At the HSE06 level, B7Ir3N7Pt3Rb2Te12Tl (space group P3, No. 143) (remark: without spin-orbit coupling) shows a computed band gap Eg of 0.43 eV. According to r²SCAN+rVV10, AlGeLiTe4 (space group I-4, No. 82) has a computed band gap Eg of 0.93 eV. At the r²SCAN level, AlO4Pt (space group Cmmm, No. 65) shows a computed band gap Eg of 0.00 eV. According to r²SCAN+rVV10, B3FN2O (space group Cc, No. 9) has a computed band gap Eg of 5.32 eV. According to r²SCAN, CuN28Ti32 (space group R32, No. 155) has a computed band gap Eg of 0.00 eV. According to DD-RSH-CAM, rhombohedral C3N6Tm2 (remark: 4f levels left out) has a computed band gap Eg of 6.86 eV. According to HSE06, Ba8O24Sb4Zr3 (space group Cmmm, No. 65) has a computed band gap Eg of 4.84 eV. At the HSEsol level, Cu3S2SeTaTe (space group Cm, No. 8) shows a computed band gap Eg of 2.26 eV.